Calculated properties

amorphous InGaZnO4 (a-InGaZnO4), O atom (bonded to 1 In and 3 Zn; 3.96 Å from the defect) at an O vacancy holding two H (charge +2; as one H on metal and a hydroxyl; the missing O was bonded to 3 In and 1 Zn; nearest metals Zn at 1.7 Å, In at 2.2 Å, In at 2.3 Å, In at 2.5 Å and Zn at 3.0 Å)
functional: r²SCAN
remark: not checked against measurements; a learned potential made the glass; without the cell's charged background, about 0.2 eV higher per unit of positive charge; with the core hole its sign may differ
ΔE_B(O 1s, initial state) with respect to the pristine-film O average: 0.10 eV
O 1s BE shift (initial state only, same atom, defective minus pristine): 0.02 eV